DFT results

- bare Mo(110), reaction ZnEt2 → ZnEt* + Et* (ZnEt2 = diethylzinc) at a full inhibitor layer of aniline (bound by aniline → C6H6N* + ½ H2; 2.6 per nm²), less one molecule per cell,, 1.54 nm² cell: rev-vdW-DF2//r2SCAN+rVV10 (remark: not checked against measurements) reaction energy from the separated reactants to the adsorbed products -2.08 eV
- monoclinic AuAl (space group P2_1/m, monoclinic), antisite gold on the aluminum sublattice, site symmetry m, multiplicity 2, lowest of such forms found, monoclinic angle β = 92°: PBEsol + dilute-defect thermodynamics with r2SCAN vibrations (remark: not checked against measurements) log₁₀ of the thermal-equilibrium defect concentration per lattice site at 400 °C at exact stoichiometry -7.1, base-10 logarithm of the equilibrium number of defects per lattice site at 400 °C in off-stoichiometric material with 0.2 at.% excess aluminum -11.3, base-10 logarithm of the equilibrium number of defects per lattice site at 400 °C in off-stoichiometric material with 0.2 at.% excess gold -2.9
- methyl-terminated OSG (SiCOH) with Me/Si ≈ 0.67 (Si27C18O45H54 cell), reaction Si-O + H2 → Si-H + H-O of one molecule with one Si-O bond, at one 1.63 Å bond selected for a low product energy, attacked Si coordinated by 3 O and 1 C, leaving O by 2 Si, Si–O–Si angle 140°: r2SCAN on r2SCAN+rVV10 geometries (remark: barely checked against measurements; the glass is a bond-switching model; probably about 0.2 eV too low, to judge by coupled cluster on molecules) E_TS (vs. free gas + empty glass) 2.55 eV, ΔE‡ relative to the molecule's lowest minimum beside the bond 2.58 eV
- the gas-phase silylation Co(CH2CHCH2)(CO)3 + Si2H6 → Co(SiH3)(CO)3 + SiH3CH2CHCH2: PW6B95-D3(BJ)//ωB97X-D3(BJ) (remark: not checked against measurements; part of the path wasn't followed, so the barrier may be higher) activation enthalpy at 298 K relative to the separated reactants on the singlet surface 80.2 kJ mol⁻¹
- ThCr2Si2-type BaNi2As2, r2SCAN-relaxed structure: DFT-PBEsol product of bulk resistivity and electron mean free path for current along a, with constant mean free path 8.88 ×10⁻¹⁶ Ω m², ρ₀λ product along c (constant mean free path approximation) 24.8 ×10⁻¹⁶ Ω m², ρλ product (constant mean free path, from the direction-averaged conductivity) 11.3 ×10⁻¹⁶ Ω m²
- adsorbate-free m-HfO2(001), etch step *OH + *OH → *O + H2O(g) (H2O forming from OH and a neighbouring OH; once the site has reacted with 2 HBr), periodic surface cell, 1.06 nm² in area: HSE06-D3(BJ)//r2SCAN+rVV10 (remark: not checked against measurements; the initial surface may have a lower form; the product is barely a minimum; the surface is metastable, as it has a lower form) reaction energy to the adsorbed products, before desorption 1.40 eV
- bare GaN(10-10) surface, neutral B atom on Ga's site, slab model with a 1.32 nm² lateral cell: r2SCAN+rVV10 ⟨d(B–host)⟩ for the bonds of B in the top atomic layer 1.51 Å, average bond length between B in the second atomic layer and its host neighbors 1.64 Å, average bond distance ⟨r⟩ to the surrounding host atoms for B in the third atomic plane 1.66 Å, mean length of the B atom's bonds to the host (in the fourth atomic layer) 1.66 Å, average B–host bond length for B in the sixth atomic layer 1.67 Å
- gas-phase reaction Mo(OtBu)6 + NH3 → Mo(NH2)(OtBu)5 + tBuOH: transition-state theory on r2SCAN-D4//PBE0-D3(BJ) (remark: not checked against measurements; the barrier from the reactants' complex may be much higher) lg(k′/s⁻¹) at 200 °C and 100 Pa coreactant partial pressure, pseudo-first-order -19.1, lg(k′/s⁻¹) at 300 °C and 100 Pa coreactant partial pressure, pseudo-first-order -15.6, lg(k′/s⁻¹) at 400 °C and 100 Pa coreactant partial pressure, pseudo-first-order -13.2
- orthorhombic Ti3Rh5 (space group Pbam, orthorhombic), crystal structure from r2SCAN, cell edges c, a, b in order of increasing length: LAK + Boltzmann transport with a constant mean free path (remark: the same calculation in r2SCAN missed its lab check) 295 K Hall concentration (unsigned, from the mean Hall coefficient) 1.66 ×10²² cm⁻³, 295 K Hall mobility per nm of MFP 2.01 cm²/Vs
- adsorbed SiH2I2 on clean RuAl(110), coverage 1.00 per nm², reacted: split into SiH (on Ru), H (on Ru), I (on Ru) and I (on Al and Ru), 1 Si-H and 2 I-Si bonds opened: r2SCAN+rVV10 (remark: this method missed its lab check; other products may be lower) reactive adsorption energy from the gas (negative if exothermic) -5.81 eV
- gaseous Ag(N2), name: (dinitrogen)silver: binary-encounter-Bethe (BEB) theory on Hartree-Fock orbitals with an ωB97M-V threshold (remark: not checked against measurements; Hartree-Fock's electronic state may differ from DFT's) σ_ion (total, electron impact, 8 eV) 0.240 Å², σ_ion (total, electron impact, 10 eV) 0.782 Å², σ_ion (total, electron impact, 12 eV) 1.21 Å², σ_ion (total, electron impact, 15 eV) 1.82 Å², σ_ion (total, electron impact, 20 eV) 3.23 Å², σ_ion (total, electron impact, 30 eV) 5.45 Å²
- HMe-amd adsorbed on Ni-terminated δ-Ni2Si(100) (axes b < a < c), HMe-amd: N,N'-dimethylacetamidine: RPBE//rev-vdW-DF2 (remark: the same calculation in rev-vdW-DF2 missed its lab check) surface binding energy of the adsorbate, E_b (negative if bound) -0.72 eV, formation energy relative to CH4(g), NH3(g) and H2(g) 4.60 eV